Simulation summary

WIrCo2 (Cmcm) was studied in r2SCAN, where its net moment equals 0.4 μB per atom. Within HSE06, NpOS (P4/nmm) is found to have a net moment of 1.0 μB per atom. NiTi2O5 (Cmcm) was studied in r2SCAN+rVV10, where its net moment equals 0.2 μB per atom. Within LDA, a (001)-oriented NaCrF6 surface (Fm-3m) (12.2 Å film) is found to have a net moment of 0.1 μB per atom. a (001)-oriented Cs2IrOCl5 surface (Cmcm) (12.9 Å film) was studied in PBEsol, where its net moment equals 0.2 μB per atom. a (110)-oriented Y2V2O7 surface (C2/m) (5.3 Å film) was studied in PBEsol, where its net moment equals 0.2 μB per atom. a (100)-oriented Ir2Co surface (C2/m) (9.3 Å film) was studied in r2SCAN+rVV10, where its net moment equals 1.0 μB per atom. Within r2SCAN, MnPd3Ga2 (P4/mmm) is found to have a net moment of 0.7 μB per atom. Mn2Fe10CoNi (Amm2) was studied in r2SCAN, where its net moment equals 2.4 μB per atom. The (001) surface of Ba2CuP2O8 (C2/m) (6.6 Å film) was studied in r2SCAN (remark: not the ground state), where its net moment equals 0.1 μB per atom. Within PBEsol, a (001)-oriented B1 NpSb surface (9.2 Å film) is found to have a net moment of 2.0 μB per atom. Within r2SCAN+rVV10, a (100)-oriented Ru4FeIr4 surface (I4/mmm) (8.0 Å film) is found to have a net moment of 0.4 μB per atom. TaMnNi3Rh3 (Amm2) was studied in BEEF-vdW, where its net moment equals 0.6 μB per atom. Within HSE03, an atomically thin sheet of MnS2 (P-3m1) (1 layer) is found to have a net moment of 1.0 μB per atom. Within r2SCAN+D3(BJ), an atomically thin sheet of PtV2Se6 (C2/m) (2 layers) is found to have a net moment of 0.2 μB per atom. Within LDA+SOC, a (110)-oriented Fe2Co surface (I4/mmm) (4.0 Å film) is found to have a net moment of 2.4 μB per atom. a (11-20)-oriented Fe3Co2Ni surface (P3m1) (3.7 Å film) was studied in r2SCAN (remark: not the ground state), where its net moment equals 2.3 μB per atom. Within r2SCAN, a (001)-oriented MnCo5Ga6 surface (Immm) (6.0 Å film) (remark: doubtful) is found to have a net moment of 0.7 μB per atom. An atomically thin sheet of MnSn2O2Cl2 (C2/m) (2 layers) was studied in HSE06 (remark: not the ground state), where its net moment equals 0.7 μB per atom. a (11-20)-oriented BaIr surface (R-3m) (8.7 Å film) was studied in HSEsol, where its net moment equals 0.3 μB per atom. Within r2SCAN, a (11-20)-oriented Mn2ZnC surface (R-3m) (8.4 Å film) is found to have a net moment of 1.4 μB per atom. Within HSE06, a (010) thin film of Mn2Ir (about 7 Å thick, with Co for the outermost Ir) is found to have a net moment of 3.1 μB per atom. The (010) surface of CoPd2 (Immm) (9.2 Å film) was studied in PBEsol, where its net moment equals 0.9 μB per atom. Within HSE06, L12 CrPt3 is found to have a net moment of 0.7 μB per atom. Experiment gives it a saturation moment per atom of 0.545 μB (Cu3Au type, 0 K, ordered state).